Calculated properties

## gaseous CHClBr, name: bromochloromethyl radical
binary-encounter-Bethe (BEB) theory on Hartree-Fock orbitals with an ωB97M-V threshold results
remark: not checked against measurements
electron-impact ionisation rate coefficient for Maxwellian electrons at kT = 2 eV: 2.9e-16 m³/s
electron-impact ionisation rate coefficient for Maxwellian electrons at kT = 3 eV: 2.2e-15 m³/s
electron-impact ionisation rate coefficient for Maxwellian electrons at kT = 5 eV: 1.3e-14 m³/s
electron-impact ionisation rate coefficient for Maxwellian electrons at kT = 10 eV: 6.7e-14 m³/s

## amorphous In-Zn-O with In:Zn = 1:2, O atom (bonded to 4 Zn; 2.90 Å from the defect) at interstitial H (charge +1; as a hydroxyl; nearest metals Zn at 2.4 Å, Zn at 2.6 Å, Zn at 2.6 Å, In at 2.7 Å and Zn at 2.8 Å)
r2SCAN results
remark: such values missed their lab check; a learned potential made the glass
¹⁷O quadrupolar coupling constant C_Q: 2.36 MHz
asymmetry η_Q of the quadrupole coupling tensor: 0.31

## single Ru atom on suspended single-layer 1T-HfSe2 with one V_Se in the top face
HSE06+rVV10 on r2SCAN+rVV10 geometries results
remark: the same calculation in r2SCAN+rVV10 missed its lab check; may not be converged
−ΔE_ads at the most stable site, relative to the free atom: 5.14 eV
energy at the penetration transition state, referenced to the free atom: -3.85 eV
most favorable site energy, adatom on the perfect sheet as reference: -1.04 eV
saddle-point energy for permeation through the sheet, relative to an adatom on the pristine sheet: 0.24 eV

## the gas-phase reaction Ti(NMe2)4(C2H4) → Ti(NMe2)4 + C2H4
ωB97M(2)//PBE0-D3(BJ) results
remark: not checked against measurements; a ligand is only loosely held
bond dissociation enthalpy at 298 K: 10.6 kJ/mol

## Sr3Tl5 in Cmcm, no. 63, relaxed using the r2SCAN functional, b the shortest axis and c the longest
LAK results
(ρ₀λ)_a, constant mean free path: 34.9 ×10⁻¹⁶ Ω m²
b-axis ρ₀λ figure of merit in the constant-mean-free-path approximation: 33.7 ×10⁻¹⁶ Ω m²
ρ₀λ product along c (constant mean free path approximation): 25.1 ×10⁻¹⁶ Ω m²
resistivity × mean free path (constant MFP, based on direction-averaged conductivity): 30.5 ×10⁻¹⁶ Ω m²

## gas-phase dissociation MgH(OMe) → MgH + OCH3
ωB97M-V//ωB97X-D3(BJ) results
remark: not checked against measurements
bond dissociation energy at 0 K: 4.16 eV

## θ-CuAl2(001) slab with Al termination and a NO adsorbate layer, slab area 1.46 × 10⁻¹⁴ cm² per cell
r2SCAN+rVV10//rev-vdW-DF2 results
remark: not checked against measurements; lies above a mixture of thinner and denser layers in rev-vdW-DF2
coverage-averaged adsorption energy at 2.7/nm², per adsorbate, negative when stable: -3.40 eV

## reaction Ru(PhEt)(chd)* + O* → Ru(cyclo[C(CHCH3)CHCHCHCHCH])(chd)* + OH* on Ru(0001), PhEt: ethylbenzene, chd: 1,3-cyclohexadiene
harmonic transition-state theory on r2SCAN+rVV10//rev-vdW-DF2 results
remark: the same calculation in rev-vdW-DF2 missed its lab check on barriers
log10 of the forward rate constant in s⁻¹ at 200 °C, per site at unit coverages: -1.5
log10 of the forward rate constant in s⁻¹ at 300 °C, per site at unit coverages: 1.1
log10 of the forward rate constant in s⁻¹ at 400 °C, per site at unit coverages: 2.9
log10 of the site-normalized backward rate constant in s⁻¹ at unit coverages, 300 °C: -18.0

## reaction AlH(EtCp)* → Al(EtCp)* + H* on Al/Co-terminated CoAl(110)
harmonic transition-state theory on optB88-vdW//rev-vdW-DF2 results
remark: the same calculation in rev-vdW-DF2 missed its lab check on barriers
log₁₀ of the forward rate constant k_f (s⁻¹) at 200 °C: 12.8
log₁₀ of the forward rate constant k_f (s⁻¹) at 300 °C: 12.8
log₁₀ of the forward rate constant k_f (s⁻¹) at 400 °C: 12.9
log10 of the site-normalized backward rate constant in s⁻¹ at unit coverages, 300 °C: 4.8

## ZrSn2 in Fddd, r2SCAN structure, axes a < b < c
r2SCAN + Boltzmann transport with a constant mean free path results
remark: this method missed its lab check; the mean Hall coefficient's sign depends on the scattering that is assumed
low-field Hall coefficient R_0 for H ∥ a at T = 295 K: 2.88 ×10⁻¹⁰ m³/C
low-field Hall coefficient R_0 for H ∥ b at T = 295 K: 2.01 ×10⁻¹⁰ m³/C
low-field ordinary Hall coefficient R_H at 295 K for B ∥ c: 0.851 ×10⁻¹⁰ m³/C
ordinary R_H at 295 K (low-field limit, directional average, negative if electron-like): 1.92 ×10⁻¹⁰ m³/C

## α-quartz SiO2 in P3221, no. 154, Au interstitial (Au_{i}), spin magnetic moments of 1 and 0 μB in charge states 0 and -1, respectively, metastable in charge state 0
HSE06 + one-dimensional multiphonon theory results
remark: one charge is never the lowest (negative U); from an extrapolated curve; other routes probably dominate; depends on where the coupling is taken; such values missed their lab check badly, and real capture can be far faster
hole capture cross section by direct multiphonon emission at 300 K for the defect in charge state -1: 7.9e-22 cm²
hole capture cross section by direct multiphonon emission at 150 K for the defect in charge state -1: 3.5e-22 cm²
hole capture cross section by direct multiphonon emission at 450 K for the defect in charge state -1: 2.9e-21 cm²
hole trapping coefficient at 300 K via direct multiphonon emission, trap charge state -1 prior to capture: 4.5e-15 cm³/s
E_a of the hole-capture cross-section σ_p(T) around 300 K (initial charge state q = -1): 0.06 eV

## amorphous In-Ga-O with In:Ga = 1:1, O vacancy (charge +1; the missing O was bonded to 1 In and 2 Ga; nearest metals Ga at 1.9 Å, Ga at 2.0 Å, In at 2.5 Å, In at 2.9 Å and Ga at 3.2 Å)
r2SCAN results
remark: not checked against measurements; a learned potential made the glass; it may ionize in a larger cell; this form is never the stable one in HSE06
rms EPR linewidth ΔB_rms (whole pattern, In, Ga and H hyperfine structure): 59.8 mT
residual In, Ga and H hyperfine-induced ESR width without the dominant nucleus (SD of the full spectrum about its centre): 28.2 mT
spin participation ratio (as a fraction of a cell of about 180 atoms): 0.049

## Nb(110) with 3.3 Cl/nm² on the terrace, etch step *NbO + *Cl → NbOCl(g) (the Nb is an adatom, and takes Cl from the terrace), periodic surface cell, 1.23 nm² in area
rev-vdW-DF2//r2SCAN+rVV10 results
remark: not checked against measurements; its electronic state is in doubt; the open-shell product is less sure
reaction energy to the separated products: 5.49 eV

## In-Ga-Zn oxide (amorphous, 2:1:1 metal atomic ratio), Ga atom (bonded to 5 O; 4.00 Å from the defect) at an O vacancy (charge 0; the missing O was bonded to 2 In and 2 Zn; nearest metals In at 1.3 Å, In at 1.8 Å, Zn at 2.3 Å, Zn at 2.7 Å and Ga at 3.5 Å)
LAK on r2SCAN geometries results
remark: such values missed their lab check; a learned potential made the glass; includes a lasting rearrangement of the glass; the sign means little, as η is near 1
quadrupole interaction constant C_Q of the ⁷¹Ga nucleus: -19.1 MHz

## ZrO2:Sm (Pca2₁, 12.5% cation-site substitution, 3.12% of O sites vacant for charge balance), no applied stress, one SQS realization with cell contents Zr28Sm4O62
r2SCAN+rVV10 results
remark: a more distorted form of the stress-free polar phase is lower
average clamped static dielectric constant: 27.7
long-axis (a) static dielectric constant, strain-clamped: 21.0
static relative permittivity ε_r along the b axis at constant strain: 26.9
static k value along the polar c axis at fixed strain: 35.2

## amorphous Ga-Zn oxide (Ga:Zn = 1:2), O atom (bonded to 1 Ga and 3 Zn; 3.01 Å from the defect) at interstitial H (charge -1; as a hydroxyl; nearest metals Zn at 2.5 Å, Zn at 2.7 Å, Zn at 2.8 Å, Ga at 2.9 Å and Ga at 3.0 Å)
LAK on r2SCAN geometries results
remark: such values missed their lab check; a learned potential made the glass; it may ionize in a larger cell; metals trap two of the electrons, and in HSE06 such forms are almost never as stable as charge +1
¹⁷O quadrupolar coupling constant C_Q: -1.55 MHz